OFR2 gives rhombohedral CaLa<sub>2</sub>O<sub>6</sub>Rh in R-3 (-2.25% biaxial strain in the (0001) plane, other dimensions held) (remark: doubtful: the average over energy may be far from the value at the Fermi level itself, and can even change the other way) a density of states within about 0.2 eV of the Fermi level of 0.502 states/eV per atom.

HISS predicts that ZrTa2WC4 in C2/m has a density of states within about 0.2 eV of the Fermi level of 0.274 states/eV per atom.

AM05 predicts that tetragonal AlNbRu<sub>2</sub> in P4/mmm has a density of states within about 0.2 eV of the Fermi level of 0.308 states/eV per atom and a mean Fermi velocity of 4.594 10⁵ m/s.

TM gives tetragonal Fe<sub>2</sub>SiZn in P4/mmm (+1.5% uniaxial strain along [001]) a density of states within about 0.2 eV of the Fermi level of 0.893 states/eV per atom, a mean Fermi velocity of 2.830 10⁵ m/s, a spin polarisation near the Fermi level of -69.04 %, a largest spin moment on one atom of 0.719 μB, an energy relative to the unstrained cell of 1.299 meV/atom and a uniaxial stress, positive in tension of 2.510 GPa.

MS1 predicts that Ti2MnPt2CuAl2 in P-4m2 has a density of states within about 0.2 eV of the Fermi level of 0.258 states/eV per atom.

r2SCAN+rVV10 gives rhombohedral S<sub>6</sub>Sn<sub>2</sub>Ta in R-3 (+1.5% shear strain between [11-20] and [0001]) a density of states within about 0.2 eV of the Fermi level of 0.222 states/eV per atom, an energy relative to the unstrained cell of 0.143 meV/atom and a shear stress of 0.131 GPa.

HSE06 predicts that trigonal OZr<sub>2</sub> in P-3m1 has a density of states within about 0.2 eV of the Fermi level of 0.227 states/eV per atom and a mean Fermi velocity of 7.148 10⁵ m/s.

PBEsol predicts that monoclinic In<sub>4</sub>SSbTe<sub>3</sub> in Cm has a density of states within about 0.2 eV of the Fermi level of 0.265 states/eV per atom.

r2SCAN predicts that tetragonal CrNi<sub>6</sub>Sn in P4/mmm has a density of states within about 0.2 eV of the Fermi level of 0.932 states/eV per atom, a spin polarisation near the Fermi level of 40.29 % and a largest spin moment on one atom of 2.256 μB.

vdW-DF predicts that trigonal AgCoSn<sub>2</sub> in P-3m1 (on the lattice of CoCuSn2) has a density of states within about 0.2 eV of the Fermi level of 0.675 states/eV per atom and a mean Fermi velocity of 5.304 10⁵ m/s.

r2SCAN predicts that tetragonal Ba<sub>2</sub>Cd<sub>4</sub>InSi<sub>3</sub> in P-4m2 (on the lattice of Ba2Ag4InSi3) has a density of states within about 0.2 eV of the Fermi level of 0.268 states/eV per atom.

r2SCAN predicts that Mo2GaC MAX phase in P63/mmc (+4.5% shear strain between [1-100] and [11-20]) has a density of states within about 0.2 eV of the Fermi level of 0.545 states/eV per atom, an energy relative to the unstrained cell of 8.569 meV/atom and a shear stress of 4.575 GPa.